Computed values

Formula & Space group & Case & Functional & Remark & Result \\
\hline
reaction Al(C2H5)(acac)* → Al(C2H5)* + acac* on Al-terminated θ-CuAl2(001) & - & acac: acetylacetonate & rev-vdW-DF2 & this method puts whole depositions too far uphill; the surface itself rearranges & ΔE_rxn (species adsorbed separately) 0.54 eV \\
amorphous InGaZnO4 of low density (5.24 g/cm³) & - & Ga atom (neighbours O at 1.85, 1.86, 1.86 and 1.94 Å; nearest metal Ga at 3.03 Å; 6.12 Å from the defect) at an O vacancy holding one H (charge 0; as H on metal; the missing O was bonded to 2 Ga and 1 Zn; nearest metals Ga at 1.7 Å, Ga at 1.8 Å, Zn at 3.1 Å, Zn at 3.4 Å and In at 3.8 Å) & HSE06 on r²SCAN geometries & a learned potential made the glass; this form is never the stable one in HSE06 & spin-up minus spin-down s-electron count in the atomic PAW sphere 0.002 electrons; on-site p spin magnetisation within the PAW radius 0.003 electrons; d spin density integrated over the atom's PAW sphere 0.001 electrons \\
polar dissociation of an isolated SiHClBr2 molecule to SiHClBr⁺ and Br⁻ by electron impact & - & - & CCSD(T)//ωB97X-D3(BJ) & not checked against measurements & thermochemical threshold at 0 K 8.34 eV \\
Br atom loss from gas-phase MgClBr⁻ to give MgCl⁻ & - & - & ωB97M-V//ωB97X-D3(BJ) & not checked against measurements & ΔE_diss(0 K) 3.49 eV \\
gas-phase reaction [ZnCl(NMe2)]2 → 2 ZnCl(NMe2) & - & - & a collision-limit estimate on PBE0-D3(BJ) & not checked against measurements & upper-limit estimate of log10(k∞ / s⁻¹) at T = 200 °C 0.8; upper-limit estimate of log10(k∞ / s⁻¹) at T = 300 °C 4.1; upper-limit estimate of log10(k∞ / s⁻¹) at T = 400 °C 6.4 \\
AlMe2Cl adsorbed on Ge(100)-(2×1), with one Cl on each dimer atom & - & coverage 0.78 per nm², reacted: split into AlCH3Cl2 (with Cl from the surface, on Cl) and CH3 (on Ge), 1 Al-C bond opened & rev-vdW-DF2//r²SCAN+rVV10 & not checked against measurements; counts from the monomer, though the vapour can be largely dimers; other products may be lower & adsorption energy with surface reaction, referenced to the gas-phase molecule (exothermic negative) -1.42 eV \\
the gas-phase dissociative electron attachment e⁻ + InCl(NH2)2 → InCl(NH2)⁻ + NH2 & - & - & ωB97M-V//ωB97X-D3(BJ) & not checked against measurements & thermochemical threshold at 0 K 0.45 eV \\
pre-reactive complex for gas-phase ligand exchange between MoO2Cl2 and AlI3 to form MoO2ClI and AlClI2 & - & S = 0 & ωB97X-D3(BJ) & - & Mo-Cl bond length (bond that breaks during the reaction) 2.23 Å; molybdenum-chlorine bond order from Mayer analysis for the bond that the reaction breaks 1.13; Al-I bond length (bond that breaks during the reaction) 2.53 Å; aluminum-iodine bond order from Mayer analysis for the bond that the reaction breaks 0.81; molybdenum–iodine distance for the bond that the reaction forms 3.13 Å; Mo-I MBO (bond formed on reaction) 0.49 \\
w-ZnO with a 180° domain wall on (11-20) & - & armchair-type inversion domain boundary (IDB) & LDA on r²SCAN+rVV10 geometries & not checked against measurements & σDW 217.3 mJ/m²; Peierls energy barrier for one-step translation of the whole domain wall 146.4 mJ/m² \\
monoclinic HfO2 & P21/c & S on O's site, charge -1, spin 1/2, on the O site with 3 Hf at a mean 2.08 Å, about C1 symmetry, nucleus: O with 4 Hf at 2.13 to 2.27 Å, 2.14 Å from the atom with the most spin & HSE06 & - & oxygen-17 hyperfine interaction tensor eigenvalue closest to zero 5.55 MHz; intermediate-magnitude principal value of the ¹⁷O hyperfine tensor 7.97 MHz; ¹⁷O principal hyperfine coupling constant (largest in magnitude) -11.7 MHz; core spin-polarisation contribution to A_iso(¹⁷O) 2.85 MHz \\
gaseous MoCl4(NCMe)2⁺ & - & cation of: bis(acetonitrile)tetrachloromolybdenum & ωB97M-V//ωB97X-D3(BJ) & - & 2S+1 (ground state) 2 \\
α-cristobalite SiO2(101) with 4.9 single silanols per nm² & - & etch step (*O)HfF3 + HF(g) + H2O(g) → *OH + HfF4(g) + H2O(g) (HF breaking the last Hf-O back bond, with H2O as the proton's relay; once the site has reacted with 2 HF; Hf in place of the reacting Si atom; the site also has a dative bond to *OH), 1.63 nm² cell & HSE06-D3(BJ)//r²SCAN+rVV10 & r2SCAN+rVV10 missed its lab check on barriers; a barrierless path may exist; a higher saddle may lie on the way; the reference surface relaxed to a lower form; the saddle covers only a later part of the step & Ea from the start of the path 0.62 eV; ETS (relative to separated reactants) -0.67 eV; overall Ea (max. rise from any state to a later one, incl. desorption) 2.23 eV \\